Calculated properties

SnSi2O6 [C2], at 9 GPa by DFT (PBE) → orientationally averaged effective hole mass (harmonic average) 2.658 mₑ
orthorhombic Na₂TaNbO₆ [Pmm2, no. 25] by LAK (remark: doubtful) → orientationally averaged effective hole mass (harmonic average) 1.663 mₑ
rhombohedral RbLaS₂ [R-3m, no. 166], under uniaxial strain of -1.6% in the [0001] direction by DFT (PBE) (remark: doubtful) → orientationally averaged effective hole mass (harmonic average) 0.767 mₑ
In2GeSiO7 [Cm], +2.4% biaxial strain in the (001) plane by DFT (PBEsol) (remark: doubtful) → orientationally averaged effective hole mass (harmonic average) 1.495 mₑ
triclinic Si₃GeP₄SeO [P1, no. 1] by DFT (PBE) (remark: doubtful) → orientationally averaged effective hole mass (harmonic average) 0.296 mₑ
SbTiNbO6 [P-1], -0.5% biaxial strain in the (001) plane by r2SCAN meta-GGA → orientationally averaged effective hole mass (harmonic average) 1.113 mₑ, E_strain 0.576 meV/atom, direction-averaged in-plane stress σip (positive for tension) -1.175 GPa
hexagonal ZrSiC₂ [P6₃mc, no. 186] by DFT (PBE) → orientationally averaged effective hole mass (harmonic average) 0.237 mₑ
21R-SiC, (0001)-plane biaxial strain: -1.6% by DFT (PBE) → orientationally averaged effective hole mass (harmonic average) 0.721 mₑ, E_strain 10.16 meV/atom, direction-averaged in-plane stress σip (positive for tension) -9.908 GPa; vs observed: unstrained SiC (α, P63mc): hole mass = 1 m_e (weighted average)
Ca2Mg4AsBi3 [Cm] by SCAN → orientationally averaged effective hole mass (harmonic average) 0.128 mₑ
orthorhombic TiSiO₄ [Cmmm, no. 65] by revPBE → orientationally averaged effective hole mass (harmonic average) 1.845 mₑ
MoWO6 [Amm2], -0.8% biaxial strain in the (001) plane by DFT (PBEsol) (remark: doubtful) → orientationally averaged effective hole mass (harmonic average) 1.534 mₑ
PbHg2S2Se [P3m1] by DFT (PBEsol) (remark: doubtful: the gap is so narrow that the bands may be inverted) → orientationally averaged effective hole mass (harmonic average) 0.740 mₑ
rhombohedral CaMgPt₃O₈ [R3m, no. 160] by DFT-LDA (remark: doubtful) → orientationally averaged effective hole mass (harmonic average) 4.687 mₑ
trigonal ZrSi₇C₈ [P3m1, no. 156], constrained to the GeSi₇C₈ lattice by GFN1-xTB (tight binding) → orientationally averaged effective hole mass (harmonic average) 1.332 mₑ
monoclinic GeSi₃O₈ [C2/m, no. 12], under an applied pressure of 6 GPa by PBE+D3(BJ) → orientationally averaged effective hole mass (harmonic average) 1.224 mₑ
hexagonal ScPbAsI₂ [P-6m2, no. 187] by r²SCAN+rVV10 (remark: doubtful) → orientationally averaged effective hole mass (harmonic average) 1.321 mₑ
tetragonal Pb₂ZrSnO₆ [I4mm, no. 107] by mBJ → orientationally averaged effective hole mass (harmonic average) 0.785 mₑ
tetragonal CsY₂CAs [P4mm, no. 99] by DFT (PBEsol) (remark: doubtful) → orientationally averaged effective hole mass (harmonic average) 0.592 mₑ
rhombohedral Sr₄ZrO₆ [R-3c, no. 167] by DFT (PBE) (remark: doubtful) → orientationally averaged effective hole mass (harmonic average) 1.458 mₑ
cubic KI [Pm-3m, no. 221], (110)-plane biaxial strain: +0.8% by DFT (PBEsol) (remark: doubtful) → orientationally averaged effective hole mass (harmonic average) 0.778 mₑ
rhombohedral MgCdS₂ [R3m, no. 160], (0001)-plane biaxial strain: -2% by DFT (PBEsol) → orientationally averaged effective hole mass (harmonic average) 0.454 mₑ, E_strain 6.354 meV/atom, direction-averaged in-plane stress σip (positive for tension) -2.065 GPa
triclinic NaHZnP₂O₇ [P-1, no. 2], under uniaxial strain of +3% in the [100] direction by DFT (PBE) (remark: doubtful) → orientationally averaged effective hole mass (harmonic average) 5.300 mₑ
B-Nb₂O₅, under uniaxial strain of -1% in the [100] direction by DFT (PBEsol) (remark: doubtful) → orientationally averaged effective hole mass (harmonic average) 3.249 mₑ
cubic Mg₄PbSiO₈ [F-43m, no. 216], (111)-plane biaxial strain: +1% by DFT (PBE) (remark: doubtful) → orientationally averaged effective hole mass (harmonic average) 3.126 mₑ